Formula, Symmetry, System, Method, Remark, Result
the gas-phase reaction HfCpCl3 + SiH(OSiH3)3 → Hf(Si(OSiH3)3)CpCl2 + HCl, -, second reactant: a molecular model of a hydride; surface modeled: silica, ωB97M-V//ωB97X-D3(BJ), not checked against measurements, enthalpy of reaction at 298 K 191.6 kJ mol⁻¹; Gibbs free energy of the products relative to the reactants at 100 °C and 1 bar 206.4 kJ mol⁻¹; Gibbs free energy of the products relative to the reactants at 200 °C and 1 bar 211.2 kJ mol⁻¹; Gibbs free energy of the products relative to the reactants at 300 °C and 1 bar 216.1 kJ mol⁻¹; Gibbs free energy of the products relative to the reactants at 400 °C and 1 bar 221.0 kJ mol⁻¹
a-InGaZnO (In:Ga:Zn = 4:1:1), -, "In atom (bonded to 5 O; 2.44 Å from the defect) at interstitial H (charge -1; as a hydroxyl; nearest metals In at 2.4 Å, In at 2.4 Å, In at 2.5 Å, In at 2.9 Å and Ga at 3.0 Å)", LAK on r²SCAN geometries, "such values missed their lab check, which had only other elements; a learned potential made the glass; metals trap two of the electrons, and in HSE06 such forms are almost never as stable as charge +1; includes a lasting rearrangement of the glass", ¹¹⁵In C_Q -251 MHz
cubic Y2O3, -, "O vacancy, charge +1, spin 1/2, about C1 symmetry, nucleus: O with 4 Y at 2.17 to 2.35 Å, 6.23 Å from the atom with the most spin", PBEsol on HSE06 geometries, -, "isotropic ¹⁷O hyperfine constant A_iso -8.98 MHz; axial component of the ¹⁷O hyperfine tensor, (A∥ − A_iso)/2 -1.32 MHz; electric quadrupole interaction constant eQV_zz/h of O-17 -0.78 MHz; Voronoi atomic spin population ρ 0.010 electrons"
bare Si(100) slab with p(2×2) buckled dimer rows, -, "etch step CCl4(g) → CCl (on 3 Si) + 3 Cl (each on 1 Si), with the surface's Si-Si parted (CCl4 breaking its C-Cl bond), 1.18 nm² supercell", r²SCAN+rVV10, -, "r(Cl-C) at the TS, bond broken 2.19 Å; lower bound on the magnitude of the transition-state imaginary frequency 19 cm^-1"
4H-SiC, -, "complex of N at the C position and B at the C position, 4H polytype, charge 0, on the C site with 4 Si at 1.89 Å and the C site with 4 Si at 1.88 to 1.90 Å, atom: N with 4 Si at 1.88 to 1.95 Å, part of the defect", HSE06 ΔSCF on r²SCAN geometries, such values missed their lab check, ΔEB(N 1s) relative to N_C (q = +1) -0.53 eV
gas-phase ion-pair formation e⁻ + Te(iPr)F → TeF⁻ + iPr⁺ + e⁻, -, -, B2GP-PLYP-D3(BJ)//ωB97X-D3(BJ), not checked against measurements, thermochemical reaction threshold ΔE(0 K) 7.40 eV
interstitial F in amorphous Ga2O3, -, "at a site where it rests at charge -1 as a fluoride ion, with F bonded to Ga at 1.89 Å, Ga at 2.07 Å, Fermi level at the conduction band minimum, against ½F2", HSE06 (relaxed in HSE06), a learned potential made the glass; not checked against measurements; one site in one model, energy of formation for charge state -1 -3.65 eV
decomposition TiBr3* → TiBr2* + Br* over Al-terminated γ-TiAl(110), -, -, RPBE//rev-vdW-DF2, this method puts whole depositions too far uphill; may include the slab's own magnetism, "surface reaction energy ΔE, each adsorbate in its own cell 0.16 eV"
TiN, "Fm-3m, No. 225", "(3 -1 1) facet, unreconstructed, vicinal to (100), second most stable step-edge termination (PBEsol, mid-range chemical potentials), lowest-coordinated atom 3-fold Ti, deficit of 0.5 N atoms per period relative to bulk plus terraces", DFT-PBEsol, not checked against measurements, WF 3.37 eV
TaSn2, "Fddd, No. 70", "r²SCAN geometry, a < b < c setting", r²SCAN + spin-orbit coupling + Boltzmann transport with a constant relaxation time, the same calculation in r2SCAN missed its lab check on Hall coefficients for a constant mean free path, "normal Hall coefficient at 295 K (low field along a, negative for n-type conduction) -4.48 ×10⁻¹⁰ m³/C; ordinary Hall coefficient for B ∥ b and ωcτ ≪ 1 at 295 K (RH < 0 for electrons) -4.25 ×10⁻¹⁰ m³/C; low-field ordinary Hall coeff. (295 K, B ∥ c, n-type negative) -2.87 ×10⁻¹⁰ m³/C; direction-averaged ordinary low-field Hall coefficient RH at 295 K (negative for electrons) -3.87 ×10⁻¹⁰ m³/C"
bare α-Al2O3(0001), -, "C atom (in C3H5O2; bonded to 3 H and C) of reacted EtCOOH (split into C3H5O2 (on Al) and H (on O)), coverage 0.73 per nm²", HSE06 ΔSCF on r²SCAN+rVV10 geometries, not checked against measurements; other products may be lower, core-level C 1s binding-energy shift (relative to C bonded to 3 H and C in gaseous EtCOOH) -0.60 eV
second saddle point along the reaction path for B–O bond rupture by H3PO4 in water-solvated B(OH)2-OB(OH)2 (cluster model for B2O3), -, "3 further explicit waters, etchant at 1 mol/L, associative path; at this point: H transfer", ωB97M-V/SMD//B3LYP-D4, -, bond order (Wiberg) of the B–O linkage to the departing fragment 0.57; IAO-derived charge of the boron center 0.89 e; IAO partial charge of the leaving oxygen atom -0.68 e
6-atom Pd nucleus on a W(110) substrate, -, lowest in energy among the flat-lying isomers, r²SCAN+rVV10, -, shortest Pd-Pd internuclear distance in the cluster 2.76 Å; shortest distance to a surface W atom 2.54 Å; Bader net charge on the supported cluster (positive = electron-deficient) -3.09 e; net Hirshfeld spin moment of the cluster 0.0 μ_B; adhesion energy from a single-point free-cluster reference at the supported geometry (positive if bound) 25.51 eV
low-density a-InGaZnO4 model with ρ = 5.53 g·cm⁻³, -, "In atom (bonded to 6 O; 3.98 Å from the defect) at interstitial H (charge -1; as H on metal; nearest metals Zn at 1.6 Å, Zn at 1.7 Å, Zn at 2.9 Å, Zn at 3.1 Å and In at 3.3 Å)", LAK on r²SCAN geometries, "such values missed their lab check, which had only other elements; a learned potential made the glass; usually not the lowest form at this charge", ¹¹⁵In C_Q -287 MHz
adsorbed layer of Mo atoms on Si-terminated tetragonal MoSi2(112), -, supercell area of 1.24 nm², rev-vdW-DF2, not checked against measurements; the surface itself rearranges; at best metastable in rev-vdW-DF2; lies above a mixture of thinner and denser layers in rev-vdW-DF2, mean energy of formation per adsorbate from Mo(s) at 9.7 per nm² 0.62 eV
Ni3Si, Pm-3m, -, r²SCAN+rVV10//rev-vdW-DF2, not checked against measurements, Gibbs free energy of formation at 200 °C (harmonic approximation) -0.452 eV atom⁻¹; Gibbs free energy of formation at 300 °C (harmonic approximation) -0.453 eV atom⁻¹; Gibbs free energy of formation at 400 °C (harmonic approximation) -0.455 eV atom⁻¹
O vacancy with 2 N in place of 2 O beside it near the interface of amorphous SiO2 on amorphous InGaZnO4, -, "in the amorphous InGaZnO4, 1.2 Å away from interface 2", HISS, one site in one model; the glass itself may hold the carrier; the same calculation in HSE06 missed its lab check, thermodynamic transition level ε(0/-2) relative to the valence band maximum of amorphous InGaZnO4 3.54 eV
layer of atomic O on the Ni/Si-terminated NiSi(111) surface, -, "axes b < a < c, 5.2 O atoms/nm²", r²SCAN+rVV10 on rescaled rev-vdW-DF2 geometries, "the same calculation in rev-vdW-DF2 missed its lab check on pure metals; the layer reconstructs the surface, and other reconstructions may be lower", "mean adsorption energy per O atom (O taken from gaseous H2O minus H2, negative if exothermic) -1.24 eV"
interstitial H near the interface of amorphous Al2O3 on β-Ga2O3(-201), -, "1.2 Å into the amorphous Al2O3 from interface 2, bonded to 1 O at charge +1, bonded to 1 Ga at charge -1", DFT-r2SCAN, one site in one model; one charge is only metastable; the same calculation in HSE06 missed its lab check, (+1/0) charge transition level above the VBM of β-Ga2O3 4.77 eV; (+1/-1) charge transition level above the VBM of β-Ga2O3 3.10 eV
Rh, "Fm-3m, No. 225", "Ag-vacancy complex, in the lowest-lying minimum on its diffusion path", DFT-PBEsol, this method missed its lab check, defect relaxation volume -1.8 Å3
gas-phase protolysis MoH2Cp2 + HI → MoHCp2I + H2, -, -, r²SCAN-D4//ωB97X-D3(BJ), the same calculation in ωB97M-V missed its lab check on activation energies, enthalpy barrier at 298 K with respect to the free reactants on the singlet potential energy surface 64.0 kJ mol⁻¹
gas-phase reaction Mg(iBu)2 → Mg(iBu) + iBu, -, -, a collision-limit estimate on ωB97M(2)//PBE0-D3(BJ), not checked against measurements, log10 of the upper limit to the high-pressure-limit rate constant (s⁻¹) at 200 °C -7.5; log10 of the upper limit to the high-pressure-limit rate constant (s⁻¹) at 300 °C -2.6; log10 of the upper limit to the high-pressure-limit rate constant (s⁻¹) at 400 °C 0.8
SiO on the Si-terminated (10-12) surface of TaSi2, -, -, optB88-vdW//rev-vdW-DF2, the same calculation in rev-vdW-DF2 missed its lab check on binding energies, "harmonic-oscillator adsorption free energy at 10 Pa, 200 °C -1.34 eV; harmonic-oscillator adsorption free energy at 10 Pa, 300 °C -1.09 eV; harmonic-oscillator adsorption free energy at 10 Pa, 400 °C -0.84 eV"
a-Si3N4 with 4.3 NH2 sites and 4.3 NH sites per nm² of surface, -, "surface Si atom (bonded to 4 N; 3.6 Å below the adsorbate-free surface's top heavy atom) beside reacted CF3COOH (split into C2F3O2 (on Si) and H (on N)), surface coverage 0.86 nm⁻²", r²SCAN on r²SCAN+rVV10 geometries, "one small patch, and a learned potential made the glass; the surface is metastable, as it has a lower form; other products may be lower", "ground-state q_Bader(Si) 3.06 e; Bader charge on core-ionised Si, counting the hole's positive charge 2.97 e"